DFT results

| Formula | Space group | System | Method | DOS near E_F (about ±0.4 eV) [states/eV per atom] |
|---|---|---|---|---|
| WMoN₂ | P6̄m2 | neutral tungsten-on-molybdenum antisite, supercell of 36 atoms | r2SCAN | 0.535 |